Compound	Space group	System	Method	Remark	²⁷Al nuclear quadrupole coupling constant (NQCC) [MHz]	Spin density integrated over the atom's Voronoi cell [electrons]
α-alumina	R-3c, no. 167	vacancy–magnesium complex (VAl–MgAl), charge -1, spin 1/2, about C1 symmetry, nucleus: Al with 6 O at 1.76 to 2.08 Å, 1.92 Å from the atom with the most spin	PBEsol on HSE06 geometries	the ground state is unsure	-3.82	-0.004